[RPBE//rev-vdW-DF2] splitting of chemisorbed AlClF2 into adsorbed AlClF and a fluorine adatom on Al-terminated NiAl(100) (remark: this method puts whole depositions too far uphill): reaction energy with each species adsorbed separately = -0.06 eV
[rev-vdW-DF2] *BHBr2 → *BBr2 + *H over Mo(111) (remark: not checked against measurements): reaction energy with each species adsorbed separately = 0.41 eV
[RPBE//rev-vdW-DF2] Si2Cl6* → SiCl2SiCl3* + Cl* on Si-terminated IrSi(011) (b < a < c) with 10.2 P nm⁻² preadsorbed, in-plane cell area 1.57 nm² (remark: not checked against measurements; the surface itself rearranges; the layer rearranges into a higher form than its reference, and a lower one may exist; an adsorbed state may be short-lived): reaction energy with each species adsorbed separately = 0.35 eV
[r2SCAN+rVV10//rev-vdW-DF2] the reaction SiH2I2* → SiH2I* + I* on Co/Si-terminated CoSi(100) precovered with 5.1 I per nm², 1.17 nm² cell (remark: not checked against measurements; it may split as it lands; the layer rearranges into a higher form than its reference, and a lower one may exist; the search may have missed a lower arrangement of the layer; the slab's lower magnetic state isn't used): reaction energy with each species adsorbed separately = 0.78 eV
[optB88-vdW//rev-vdW-DF2] Al(CH3)2F* → Al(CH3)F* + CH3* on Al-terminated Ni2Al3(10-11) (remark: this method puts whole depositions too far uphill): reaction energy with each species adsorbed separately = -0.17 eV
[PBE0-D3(BJ) on r2SCAN+rVV10 geometries] vitreous La2Hf2O7, reaction La-O + HF → La-F + H-O of one molecule with one La-O bond, single typical site, bond length 2.58 Å, first shell of target La: 9 O, of leaving O: 2 Hf and 2 La, angles to the bond at O: 92°, 98°, 140° (remark: the same calculation in r2SCAN+rVV10 missed its lab check on reaction energies; a learned potential made the glass; other bonds change too; the search is unsure in glasses with a metal; the molecule falls apart with no barrier; the attacked bond doesn't fully break): ΔEr with respect to the isolated gas molecule and the empty glass host (exothermic if < 0) = -0.81 eV
[r2SCAN+rVV10//rev-vdW-DF2] CH3I* → CH3* + I* on Al/Cu-terminated η2-CuAl(001) (axes b < c < a) (remark: not checked against measurements): reaction energy with each species adsorbed separately = -2.04 eV
[rev-vdW-DF2 on r2SCAN+rVV10 geometries] borophosphosilicate glass with three B and two P to 14 Si (modelled as Si28B6P4O75), reaction P=O + H2 → P(H)-OH of one molecule with one P=O bond, at one 1.45 Å bond picked as typical, with the attacked P bonded to O at 1.45, O at 1.56, O at 1.56 and O at 1.58 Å, and the double bond's O to 1 P (remark: the same calculation in r2SCAN+rVV10 missed its lab check on reaction energies; the glass is a bond-switching model): ΔEr with respect to the isolated gas molecule and the empty glass host (exothermic if < 0) = 0.70 eV